{"formula": "ordered Ga0.5Al0.5Sb", "sg": "P-4m2", "case": "platinum at the aluminum position, ordered alloy", "xc": "DD-RSH-CAM", "minimum Pt–Sb interatomic distance in charge state 0 [Å]": 2.57, "distance of the Pt atom from the lattice site, charge 0 [Å]": 0.13, "minimum Pt–Sb interatomic distance in charge state -1 [Å]": 2.56, "distance of the Pt atom from the lattice site, charge -1 [Å]": 0.07, "minimum Pt–Sb interatomic distance in charge state -2 [Å]": 2.57, "distance of the Pt atom from the lattice site, charge -2 [Å]": 0.07}